Calculated properties

SevenNet-l3i5 (machine-learned potential) gives a (11-20)-oriented O6 Pd2 Zr1 surface (space group P-31m) (7.6 Å slab) a surface formation energy of 1.13 J/m².
HSE06 gives a neutral N interstitial in InGa6AlN8 (space group P3m1) (48-atom cell, from the pure elements) (remark: doubtful: it includes the strain energy of another functional's geometry) a defect formation enthalpy ΔHf of 4.46 eV.
r²SCAN+rVV10 predicts that a neutral native Sc interstitial (Sc_i) in Ge2 Sc3 (space group R-3) (30-atom cell, Sc-rich growth conditions) has a defect formation enthalpy ΔHf of 0.59 eV.
mBJ predicts that Rb6TeSF2 (space group Fm-3m) has a directionally averaged hole effective mass (harmonic mean) of 2.117 m_0.
HISS predicts that a (110)-oriented film of Al1 Cu1 Mn1 Pt1 (≈11 Å thick, Al → Ga substitution at the outermost Al sites) has a net spin moment of 1.12 Bohr magnetons per atom.
HSE06 predicts that a (11-20)-oriented Ba1 Ca1 S2 surface (space group P6_3/mmc) (4.2 Å slab) has a theoretical band gap of 3.17 eV.
r²SCAN+SOC predicts that Ag1 F1 Sr1 Te1 (space group P4/nmm) has an atomic volume of 22.7 Å³/atom.
LDA gives a neutral native In interstitial (In_i) in Al2 As7 Ga1 In4 (space group R3m) (42-site supercell, all Δμ = 0 relative to the elemental phases) (remark: doubtful: it includes the strain energy of another functional's geometry) a defect formation enthalpy ΔHf of 1.75 eV.
PBEsol gives a neutral vacancy on the Zn sublattice (V_Zn) in Cu6 Ni1 Zn1 (space group P4/mmm) (simulation box of 32 atoms) an electronic density of states near the Fermi level (within about 0.4 eV) of 0.396 states/eV per atom.
PBEsol predicts that Pd1 Y1 Zn1 (space group P-62m) has an electronic density of states near the Fermi level (within about 0.2 eV) of 0.705 states/eV per atom.
N12 gives Sc6 Si1 Zn5 (space group Cmmm) (remark: doubtful: it includes the strain energy of another functional's geometry) a formation energy of -0.41 eV/atom.
LDA predicts that Ba1 S8 Ti4 (space group R-3m) has an electronic density of states near the Fermi level (within about 0.4 eV) of 0.542 states/eV per atom.
PBEsol predicts that a neutral vacancy on the Ir sublattice (V_Ir) (next to 8 Al and 2 Pt) in Al8 Cu1 Ir2 Pt1 (space group P422) (simulation box of 24 atoms) has an electronic density of states near the Fermi level (within about 0.4 eV) of 0.408 states/eV per atom.
r²SCAN gives Pt substituting for In in CuInTe2 (space group I-42d) (1 in 8) a length of lattice vector a of 6.220 Å, a unit cell dimension c of 12.26 Å, an average distance from the dopant site to its 4 nearest neighbors of 2.619 Å and a change in cell volume per atom of -2.227 %.
mBEEF predicts that a (0 0 1)-oriented Mo1 Pt1 Ti3 surface (space group Cmcm) (8.8 Å slab) (remark: doubtful: it includes the strain energy of another functional's geometry) has a surface formation energy of 2.20 J/m².
r²SCAN predicts that a (1 1 0)-oriented In2 Sr1 Y3 surface (space group Pmc2_1) (4.7 Å slab) has a theoretical band gap of 0.00 eV.
HSE06 predicts that Mn substituting for Mg in MgTi (space group P4/nmm) (1 in 18) (remark: doubtful: it includes the strain energy of another functional's geometry) has a substitutional energy of -0.14 eV.
LDA predicts that a two-dimensional crystal of Ge1 Se3 Ti1 (space group R-3) (2-layer slab) has an electron affinity of 5.28 eV.
LDA gives a (11-20)-oriented Ag1 Al6 surface (space group R-3m) (7.2 Å slab) (remark: doubtful: it includes the strain energy of another functional's geometry) a surface formation energy of 1.11 J/m².
r²SCAN+D4 predicts that a (1 0 0)-oriented Al2 Au3 surface (space group Pnma) (17.9 Å slab) has an electronic density of states near the Fermi level (within about 0.2 eV) of 0.306 states/eV per atom.
r²SCAN gives Al3 Ba6 O12 Sc1 (space group Amm2) a theoretical band gap of 1.81 eV.
PBEsol predicts that Ag2In5Sn (space group Cm) has a length of lattice vector a of 21.35 Å, a cell length b of 3.195 Å, a unit cell dimension c of 5.568 Å, a mass density of 8.214 g/cm^3, an average nearest-neighbor distance ⟨dNN⟩ of 2.929 Å and a lattice parameter β (conventional cell) of 104.7 deg.
HISS predicts that Au1 Ca2 Pt1 (space group Fm-3m) has an electronic density of states near the Fermi level (within about 0.4 eV) of 0.368 states/eV per atom.
PBEsol predicts that Al1 Ce3 Co1 S7 (space group P6_3) has an electronic density of states near the Fermi level (within about 0.4 eV) of 1.993 states/eV per atom, a spin polarisation near the Fermi level of 67.78 % and a largest atomic spin magnetic moment of 1.433 μ_B.